First-principles data

HfTaS2Se2 (P2/m, No. 10), two-dimensional (2D) nanosheet, number of layers: 2 by LDA => DOS near E_F (about ±0.2 eV) 0.367 states/eV per atom
WVS4 (C2/m, No. 12), two-dimensional (2D) nanosheet, number of layers: 2 by PBE+D3(BJ) => DOS near E_F (about ±0.2 eV) 0.499 states/eV per atom
NiCuAl2 (Imm2, No. 44), (100)-oriented surface, film thickness 4.1 Å by PBE (remark: doubtful) => DOS near E_F (about ±0.2 eV) 0.640 states/eV per atom
PdTaNbSe6 (Cm, No. 8), two-dimensional (2D) nanosheet, number of layers: 2 by rVV10 => DOS near E_F (about ±0.2 eV) 0.159 states/eV per atom
1T-TiSe2 (P-3m1), sheet, 1 layer by r2SCAN => DOS near E_F (about ±0.2 eV) 0.272 states/eV per atom
phi-AgIn2 (I4/mcm), (101) surface, 8.9 Å film by r2SCAN (remark: doubtful) => DOS near E_F (about ±0.2 eV) 0.317 states/eV per atom
La2Pd2Cd (P4/mbm, No. 127), (101)-oriented surface, film thickness 7.0 Å by r²SCAN+rVV10 => DOS near E_F (about ±0.2 eV) 0.842 states/eV per atom
W2Co2BP (Pmn21, No. 31), (010)-oriented surface, film thickness 5.8 Å by PBEsol => DOS near E_F (about ±0.2 eV) 1.046 states/eV per atom
Ti2CN (P4/mmm), (110) surface, 8.5 Å film by PBEsol => DOS near E_F (about ±0.2 eV) 0.245 states/eV per atom
CoCu3 (Pm-3m, No. 221), (111)-oriented surface, film thickness 8.2 Å by PBE => DOS near E_F (about ±0.2 eV) 1.042 states/eV per atom, spin polarization near E_F -55.94 %, max. atomic spin moment m_s 1.551 μB
zinc-blende GaBi (F-43m, No. 216), (110)-oriented surface, film thickness 11.2 Å by revPBE (remark: doubtful) => DOS near E_F (about ±0.2 eV) 0.040 states/eV per atom
In2PSb (R3m) by PBEsol => DOS near E_F (about ±0.2 eV) 0.062 states/eV per atom
TiWC (P3m1), (11-20) surface, 4.5 Å film by LDA => DOS near E_F (about ±0.2 eV) 0.803 states/eV per atom
GdCuAs2 (P4/nmm, No. 129), (100)-oriented surface, film thickness 7.9 Å by PBE (remark: doubtful) => DOS near E_F (about ±0.2 eV) 0.286 states/eV per atom, spin polarization near E_F -6.66 %
MnCoP (Pnma, No. 62), (010)-oriented surface, film thickness 6.9 Å by WC => DOS near E_F (about ±0.2 eV) 0.672 states/eV per atom, spin polarization near E_F -8.59 %, max. atomic spin moment m_s 3.437 μB
ZrMoS4 (Cm, No. 8), two-dimensional (2D) nanosheet, number of layers: 2 by PBE+D3(BJ) => DOS near E_F (about ±0.2 eV) 0.552 states/eV per atom